Within ωB97X-D3(BJ), gaseous TaEtCl (name: chloro(ethyl)tantalum) (remark: a ground state's spin is unsure) is found to have a zero-point energy E<sub>ZP</sub> of 1.725 eV. An O atom (bonded to 4 In; 3.78 Å from the defect) at interstitial H (charge +1; as a hydroxyl; nearest metals In at 2.4 Å, In at 2.6 Å, In at 2.7 Å, Zn at 2.7 Å and In at 3.1 Å) in amorphous indium gallium zinc oxide with an atomic ratio of In:Ga:Zn = 4:1:1 was studied in HSE06 on r2SCAN geometries (remark: such values missed their lab check; a learned potential made the glass), where its C_Q(¹⁷O) equals -1.43 MHz. Within r2SCAN-D4//ωB97X-D3(BJ), the gas-phase conversion of NbCl<sub>5</sub> to Nb(NH<sub>2</sub>NH)Cl<sub>4</sub> via protonolysis by N<sub>2</sub>H<sub>4</sub> with release of HCl (remark: the same calculation in ωB97M-V missed its lab check on transition metals' reaction enthalpies) is found to have a molar reaction enthalpy Δ<sub>r</sub>H at T = 298 K of -31.7 kJ mol⁻¹. NHCHCHNH(a) → NHCHCHN(a) + H(a) on NiAl(110)-Al/Ni was studied in optB88-vdW//rev-vdW-DF2 (remark: the same calculation in rev-vdW-DF2 missed its lab check), where its activation barrier relative to the adsorbed reactant equals 0.93 eV and its apparent activation energy relative to the gas-phase reactant equals -1.30 eV. cyclo[CCCH(O)CHCHCH]* on Ru(10-11) was studied in RPBE//rev-vdW-DF2 (remark: the same calculation in rev-vdW-DF2 missed its lab check), where its formation energy relative to H<sub>2</sub>O(g), CH<sub>4</sub>(g) and H<sub>2</sub>(g) equals 8.15 eV. ruthenium impurity at the CSL Σ3 (112)[1-10] symmetric tilt boundary in face-centred cubic copper (most open Cu substitutional site, solute coverage 1/0.63 nm⁻²) was studied in r2SCAN meta-GGA (remark: this method missed its lab check), where its solute segregation energy, referenced to a substitutional site in bulk Cu (negative values favour segregation) equals -0.08 eV. Within DFT (PBEsol), polar orthorhombic HfO<sub>2</sub> (space group Pca2₁) ((101) film, +2% biaxial strain, homogeneous switching via Pbcm with O crossing the cation planes) (remark: the same calculation in r2SCAN+rVV10 missed its lab check; real films switch at far lower fields) is found to have an intrinsic coercive field from the maximum slope of the switching path, forward of 19.5 MV/cm and an intrinsic coercive field from the maximum slope of the switching path, backward of 19.5 MV/cm. Within PBE0-D3(BJ) on r2SCAN+rVV10 geometries, the reaction Si-O + HF → Si-F + H-O of one molecule with one Si-O bond in vitreous Si<sub>2</sub>N<sub>2</sub>O (at one 1.68 Å bond selected for a low product energy, attacked Si coordinated by 3 O and 1 N, leaving O by 2 Si, Si–O–Si angle 89°) (remark: a learned potential made the glass; the molecule splits at another bond first) is found to have a calculated supercell band gap at Γ in the product state of 4.98 eV. Within ωB97M-V/SMD//B3LYP-D4 with no outer waters, aqueous-phase [Fe(NH<sub>2</sub>OH)<sub>2</sub>(H<sub>2</sub>O)<sub>4</sub>]3+ (octahedral, sextet, ligand bound by 2 O on N, protonated at amine N ×2; ligand, in any protonation state: hydroxylamine) is found to have an intrinsic atomic orbital (IAO) charge of the Fe atom of 1.91 e, a ⟨q<sub>IAO</sub>(NH<sub>2</sub>OH)⟩ per ligand of 0.28 e, a ⟨q<sub>IAO</sub>⟩ of the H₂O ligands of 0.13 e, a highest IAO charge on any H atom of 0.451 e and a Fe spin population of 4.31. Within PBE0-D3(BJ), gaseous NbCl5 (10 Pa in N<sub>2</sub> diluent (100 Pa)) (remark: not checked against measurements) is found to have a log10 of the fraction of formula units in monomeric form at equilibrium at 100 °C of 0.0, a log10 of the fraction of formula units in monomeric form at equilibrium at 200 °C of 0.0, a log10 of the fraction of formula units in monomeric form at equilibrium at 300 °C of 0.0 and a log10 of the fraction of formula units in monomeric form at equilibrium at 400 °C of 0.0. Within r2SCAN+rVV10 on rescaled rev-vdW-DF2 geometries, F in place of one Al atom 4.4 Å below the Al/Ir-terminated IrAl(110) surface (remark: the same calculation in rev-vdW-DF2 missed its lab check on pure metals) is found to have an E<sub>sub</sub> (F from HF(g) − ½H<sub>2</sub>(g), Al to Al(s)) of 6.18 eV. Within HSE06 on r2SCAN geometries, an In atom (neighbours O at 2.04, 2.06, 2.07 and 2.07 Å; nearest metal Ga at 3.27 Å; 5.02 Å from the defect) at an O vacancy (charge +1; the missing O was bonded to 1 In, 1 Ga and 1 Zn; nearest metals Ga at 1.9 Å, Zn at 2.5 Å, In at 2.6 Å, In at 3.1 Å and Ga at 3.4 Å) in amorphous indium gallium zinc oxide with an atomic ratio of In:Ga:Zn = 3:2:1 (remark: not checked against measurements; a learned potential made the glass; it may ionize in a larger cell; this method's Ga and In couplings were 30 to 70% too small in two measured radicals; the isotropic part lacks core polarization; this form is never the stable one in HSE06) is found to have an isotropic hyperfine parameter a for In-115 of 164 MHz, a principal hyperfine parameter A<sub>ii</sub> of ¹¹⁵In (smallest in magnitude) of 160 MHz, a middle eigenvalue of the In-115 hyperfine matrix (ordered by magnitude) of 160 MHz and a largest-magnitude eigenvalue of the In-115 hyperfine matrix of 171 MHz. the surface reaction CH<sub>3</sub>CH<sub>2</sub>OH* + Cl* ⟶ CH<sub>3</sub>CH<sub>2</sub>O* + HCl* on the Co(0001) slab was studied in optB88-vdW//rev-vdW-DF2 (remark: the same calculation in rev-vdW-DF2 missed its lab check), where its E<sub>TS</sub> − E<sub>IS</sub>, with the reactants adsorbed separately as the initial state equals 1.08 eV. Within ωB97M-V//ωB97X-D3(BJ), gaseous LiBr (name: lithium bromide) is found to have a contribution of lithium 2s atomic orbitals to the molecular orbital holding the excess electron in the relaxed anion of 75 %, an excess-electron orbital weight outside the occupied free-atom shells (relaxed anion) of 21 % and a root-mean-square orbital radius r<sub>rms</sub> of the excess electron (relaxed anion) of 3.4 angstrom. Decohesion between adjacent (100) planes in tungsten disilicide (WSi<sub>2</sub>) (I4/mmm) (C11b-type, cleavage between two mixed W–Si planes spaced 1.61 Å apart) was studied in RPBE on rescaled r2SCAN geometries (remark: not checked against measurements), where its ideal work of separation to form two surfaces relaxed with (1×1) periodicity equals 5.10 J m⁻², its sum of the unrelaxed surface energies of the two cleavage faces (γ<sub>1</sub> + γ<sub>2</sub>) equals 5.31 J m⁻² and its peak cohesive stress in unrelaxed cleavage, approximated by the stress at r2SCAN's peak-stress opening equals 40.1 GPa. IrO2 (P42/mnm) (rutile-type structure, in tension along [100], other stresses relaxed) was studied in r2SCAN meta-GGA (remark: run without spin, though a magnetic state lies lower at the highest stress), where its minimum eigenvalue of the acoustic tensor at 30% tensile strain equals 23.9 GPa. TiO<sub>2</sub> in its rutile form ((101) epilayer at 50% of the lattice-matching strain for MoO<sub>2</sub>, SG P1) was studied in r2SCAN+rVV10 (remark: not checked against measurements; its symmetry isn't settled), where its strain energy E<sub>strain</sub> relative to the zero-stress cell equals 28.8 meV per formula unit, its in-plane stress (σ<sub>xx</sub> + σ<sub>yy</sub>)/2 (tensile positive) equals 6.6 GPa, its in-plane epitaxial strain applied through basal lattice constant a (positive for tension) equals 2.88 % and its strain applied to the film plane via the c lattice parameter (tension positive) equals -2.88 %. Within HSE06 on r2SCAN+rVV10 geometries, a parallel-stacked HfSe<sub>2</sub> (top)/GaSe (bottom) bilayer in the AbbA BcA configuration (stacking notation starts at the bottom, capitals mark anions, common in-plane lattice imposed on the layers) (remark: not checked against measurements) is found to have an energy of the valence band top at the Gamma point measured from the vacuum level above of -6.109 eV, a projected weight of the highest-energy valence band state on layer 1 from the bottom of 0.00 %, a projected weight of the highest-energy valence band state on layer 2 from the bottom of 100 %, an energy of the conduction band bottom at M with the top-side vacuum level set to zero of -4.826 eV, a layer 1 contribution to the CBM (layers counted from the bottom) of 0.00 % and a layer 2 contribution to the CBM (layers counted from the bottom) of 100 %. Within a collision-limit estimate on r2SCAN-D4//PBE0-D3(BJ), the gas-phase reaction AlMe2(vinyl) → AlMe2 + vinyl (remark: not checked against measurements) is found to have a log10(k∞,max/s⁻¹) at 200 °C of -20.5, a log10(k∞,max/s⁻¹) at 300 °C of -13.7 and a log10(k∞,max/s⁻¹) at 400 °C of -8.9. the reaction SiH4* + I* → SiH3* + HI* on Si-terminated tetragonal MoSi2(112) was studied in optB88-vdW//rev-vdW-DF2 (remark: not checked against measurements), where its ΔE<sub>r</sub> (each adsorbed species calculated separately) equals 0.75 eV. SiGe (space group F-43m) doped with 8.7×10²⁰ cm⁻³ Ga occupying 3.7% of the Si sublattice (ordered alloy, periodic dopants in charge state q = 0, undoped lattice parameters from r2SCAN, w/o SOC) was studied in r2SCAN meta-GGA (remark: not checked against measurements), where its depth of E<sub>F</sub> below the valence-band edge for rigid undoped-host bands with the same hole count equals 0.328 eV and its g(E<sub>F</sub>) of the undoped host in the rigid-band model at equal hole concentration equals 4.3e+21 per eV per cm³. Within CCSD(T)//ωB97X-D3(BJ), Br-atom loss on electron ionization of gaseous TaClBr<sub>2</sub> (products: TaClBr⁺ + Br + 2 e⁻) (remark: not checked against measurements; a ground state's spin is unsure) is found to have an E<sub>th</sub> (thermochemical, 0 K) of 11.73 eV. Within ωB97M-V//ωB97X-D3(BJ), the gas-phase reaction HfCpCl3 + Si(OH)(CH3)(OSiH3)2 → Hf(OSi(CH3)(OSiH3)2)Cl3 + CpH (second reactant: a molecular model of a silanol beside a methyl; surface modeled: a low-k organosilicate) (remark: another of the model's groups binds in the highest saddle, which may lie too low) is found to have an Eckart tunneling correction factor for the highest transition state at 100 °C of 3.2, an Eckart tunneling correction factor for the highest transition state at 200 °C of 2, an Eckart tunneling correction factor for the highest transition state at 300 °C of 1.6 and an Eckart tunneling correction factor for the highest transition state at 400 °C of 1.4. gaseous ZnHMe (name: hydrido(methyl)zinc) was studied in ωB97M-V//ωB97X-D3(BJ), where its energy change on structural relaxation of the cation after vertical ionization equals -0.47 eV. a freestanding (001) film of orthorhombic TiO<sub>2</sub> (brookite, space group Pbca) with a thickness of 6 cation layers (indexing cell 9.2 Å × 5.4 Å × 5.1 Å, H<sub>2</sub>O uptake of 7 per 50 Å² per side) was studied in PBEsol on r2SCAN+rVV10 geometries (remark: the same calculation in r2SCAN+rVV10 missed its lab check), where its surface energy (mean of both faces, relative to the crystal and free H2O at 0 K) equals -1.00 J m⁻² and its reaction energy per H<sub>2</sub>O taken up by the bare film (negative if exothermic) equals -0.904 eV. Within PBE0-D3(BJ)//ωB97X-D3(BJ), the gas-phase ion-pair formation e⁻ + GeH2Et → GeH2⁻ + C2H5⁺ + e⁻ (remark: not checked against measurements) is found to have an E<sub>th</sub> (thermochemical, 0 K) of 9.05 eV. The reaction Al* + 3 F* + 2 Al(CH3)3(g) → Al vacancy + 3 AlF(CH3)2(g) at a top Al atom (originally bonded to 2 O and 2 F) on a-Al<sub>2</sub>O<sub>3</sub> surface, F surface density 7.2 nm⁻² (1.11 nm² surface cell) was studied in RPBE//r2SCAN+rVV10 (remark: r2SCAN+rVV10 missed its lab check on which materials etch; one patch of a glass that a learned potential made; the surface is metastable, as it has a lower form), where its energy change of the overall reaction per etched atom equals 1.18 eV. Within DD-PBE0 on r2SCAN geometries, an additional sodium atom in the amorphous In<sub>2</sub>O<sub>3</sub> matrix (defect charge +1, E<sub>F</sub> at mid-gap, mean over cells (lowest-energy site in each)) (remark: not checked against measurements; a learned potential made the glass) is found to have a solution energy (atomic Na reference) of -3.54 eV. C at the P position (C<sub>P</sub>) in zinc-blende indium phosphide (defect charge -1, carrier-phonon scattering not included) was studied in HSE06 (partly with r2SCAN force constants) + T-matrix and Boltzmann transport (remark: the same calculation in r2SCAN missed its lab check on dopants that give free carriers; the defect's scattering is probably a little low), where its n<sub>defect</sub> for a 10% reduction in κ<sub>L</sub> at 300 K equals 1.5e+19 cm^-3 and its n<sub>defect</sub> for a 50% reduction in κ<sub>L</sub> at 300 K equals 2.3e+20 cm^-3. Within r2SCAN+rVV10//rev-vdW-DF2, the reaction TiCpCl3* + Al(CH3)3* → Al(CH3)3Cl* + TiCpCl2* on Al-terminated γ-TiAl(110) (remark: the same calculation in rev-vdW-DF2 missed its lab check; the energy of spin polarization is rev-vdW-DF2's; only an estimate, as no saddle converged; the slab's lower magnetic state isn't used) is found to have an E<sub>TS</sub> − E<sub>IS</sub>, with the reactants adsorbed separately as the initial state of 0.31 eV. Within HSE06 on r2SCAN geometries, an O atom (neighbours Ga at 1.85 Å (which has 4 O), In at 2.08 Å (5 O), In at 2.19 Å (4 O); 3.0 Å from the defect) at an O vacancy holding one H (charge 0; as H on metal; the missing O was bonded to 2 In and 1 Ga; nearest metals In at 1.9 Å, Ga at 2.0 Å, In at 2.2 Å, Zn at 3.9 Å and Zn at 3.9 Å) in a-InGaZnO<sub>4</sub> (low density, 5.53 g/cc) (remark: not checked against measurements; a learned potential made the glass; this form is never the stable one in HSE06) is found to have an A<sub>iso</sub>(¹⁷O) of -66.9 MHz, a ¹⁷O hyperfine principal value (smallest in magnitude) of -57.1 MHz, a principal ¹⁷O HFCC (middle in magnitude) of -57.2 MHz and a largest-magnitude principal component of the oxygen-17 hyperfine interaction of -86.3 MHz. Within LAK on r2SCAN geometries, an O atom (bonded to 3 Ga; 2.96 Å from the defect) at interstitial H (charge -1; as H on metal; nearest metals Ga at 1.6 Å, Ga at 2.2 Å, Ga at 2.5 Å, Ga at 2.6 Å and Ga at 3.2 Å) in amorphous-phase Ga<sub>2</sub>O<sub>3</sub> (remark: such values missed their lab check; a learned potential made the glass; usually not the lowest form at this charge; includes a lasting rearrangement of the glass) is found to have a C_Q(¹⁷O) of -4.76 MHz.